Computed values

Task: estimate the transition-state theory on HSE06-D3(BJ)//r2SCAN+rVV10 with a CCSD(T) cluster correction result for the reaction (O)2Sn(NMe2)2* + H2O → (O)2Sn(NMe2)(OH)* + HNMe2 (co-reactant's ligand exchange; following O-H* + Sn(NMe2)4 → O-Sn(NMe2)3* + HNMe2 and then O-H* + O-Sn(NMe2)3* → (O)2Sn(NMe2)2* + HNMe2; the grafted Sn is bonded to two O of the surface) on OH-functionalized amorphous SiO2 (4.1 groups/nm²) (cell area 1.45 nm²) (remark: r2SCAN+rVV10 missed its lab check on barriers; one patch of a glass that a learned potential made; the products lie above the transition state).
Answer: log10(k_f/s⁻¹) at 300 °C starting from the adsorbed pre-reaction complex 8.1 and log10(k_f/s⁻¹) at 400 °C starting from the adsorbed pre-reaction complex 8.8